crystal & symmetry & case & theory & result \\
\hline
tetragonal BaPbIrGe$_{2}$ & #107 & - & SevenNet-l3i5 (machine-learned potential) & G$_{VRH}$ 20.92 GPa; modulus of elasticity (Hill average) 57.06 GPa; elastic tensor component C$_{11}$ 112.5 GPa; elastic tensor component C$_{12}$ 56.98 GPa; elastic tensor component C$_{13}$ 50.25 GPa; elastic tensor component C$_{33}$ 92.68 GPa \\
cubic Ca$_{3}$ZnO & #221 & +1% biaxial strain in the (110) plane & BEEF-vdW & V/N 23 Å3/atom \\